- orthorhombic Al2Ca3Ge3 (space group Pnma): HSE06 calculated band-gap energy 0.0 eV
- Cr2TeO6 (space group P42/mnm): GW (G0W0 from r2SCAN) calculated band-gap energy 3.0 eV